optB86b-vdW gives Au on the Pt site (site 3 of 4) in tetragonal Pt9RuMg2 [P4/mmm, No. 123] (1 of 18 replaced) a density of states within about 0.4 eV of the Fermi level of 0.963 states/eV per atom. DFT-r2SCAN gives Pd on the Sc site in rock-salt ScSe (1 of 16 replaced) (remark: doubtful) a substitution energy of 1.23 eV. DFT (LDA) gives a free-standing 2D crystal of monoclinic ordered Sb2Se0.5Te2.5 [P2/m, No. 10] (2-layer) an ionization energy of 4.88 eV. HSEsol predicts that a neutral Ru monovacancy (9-fold site) in tetragonal Ru4NbY3 [P4/mmm, No. 123] (periodic cell with 32 atoms) has a density of states within about 0.4 eV of the Fermi level of 0.432 states/eV per atom. optB86b-vdW predicts that Ga on the B site in hexagonal MnB2 [P6/mmm, No. 191] (1 of 16 replaced) has a density of states within about 0.4 eV of the Fermi level of 0.303 states/eV per atom, a net spin moment of the cell of 0.001 μB and a largest spin moment on one atom of 2.161 μB. DFT-HSE06 gives trigonal TlMgO6I [P312, No. 149] a calculated widest gap near the Fermi level of 1.958 eV and a calculated gap between filled and empty levels of 1.958 eV. WC predicts that the (100) face of tetragonal InAsO4 [I41/amd, No. 141] (10.3 Å thin film) (remark: doubtful: it includes the strain energy of another functional's geometry) has a surface energy of 0.48 J/m². DFT (LDA) predicts that tetragonal Ga5FeRu4 [P4/mmm, No. 123] has a density of states within about 0.2 eV of the Fermi level of 0.926 states/eV per atom, a spin polarisation near the Fermi level of -17.30 % and a largest spin moment on one atom of 1.157 μB.